B2PN [I-42d] by GFN1-xTB (tight binding) -> lowest optical phonon at the zone centre (negative if imaginary) 377.9 cm⁻¹
IrRh$_5$Ni$_3$ [P31m] by r²SCAN -> lowest optical phonon at the zone centre (negative if imaginary) 101.3 cm⁻¹
TlLiCa$_3$O$_4$ [Cm] by GGA-PBEsol -> lowest optical phonon at the zone centre (negative if imaginary) 15.46 cm⁻¹, mean electronic relative permittivity 4.671, long-wavelength refractive index (mean over directions) 2.161
Ga$_3$AlAs$_3$Sb [Amm2] by HSE -> lowest optical phonon at the zone centre (negative if imaginary) 53.83 cm⁻¹